B3PW91 gives Zr2Hf2Se7Te in No. 6 (+1.5% uniaxial strain along [100], other dimensions held) a calculated electronic band gap of 0.91 eV.